Formula & Theory & Shortest film–substrate distance [Å] & Dipole potential step across the interface [eV] \\
\hline
Pnma PdGe(101) on P63/mmc SrCuAs(11-20) & r²SCAN+rVV10 & 2.32 & 1.35 \\
P-6m2 WN(10-12) on Amm2 BaTiO3(100) & r²SCAN+rVV10 & 1.93 & -0.0211 \\
monoclinic Pt$_3$Si(10-1)/cubic La$_2$Hf$_2$O$_7$(110) & r²SCAN+rVV10 & 1.66 & 2.26 \\
fcc Cu(100)/orthorhombic InGaN$_2$(100) [wurtzite (11-20)] & r²SCAN+rVV10 & 1.99 & 0.429 \\
L12 VRh$_3$(110)/cubic LaAlO$_3$(110) & r²SCAN+rVV10 & 1.81 & 0.511 \\
hexagonal Ti$_5$Si$_3$(0001)/tetragonal HfO$_2$(101) & r²SCAN+rVV10 & 2.05 & -0.692 \\
bcc V(110)/monoclinic PbTi$_3$O$_7$(001) & r²SCAN+rVV10 & 1.93 & 0.456 \\
rock-salt LaBi(100)/zinc-blende AlSb(110) & r²SCAN+rVV10 & 2.88 & -0.614 \\